Computed values

compound  symmetry  method  result
MnPtAu2  P4/mmm  r2SCAN  minimum Au–Au interatomic distance 2.83 Å; shortest Mn–Pt distance 2.83 Å
C8H17NO2  P2_1  r2SCAN+rVV10  [10−1]-direction electron mass 2.3 m_0; conduction-band effective mass along b 4.9 m_0; conduction-band effective mass at 24° from [101] 10 m_0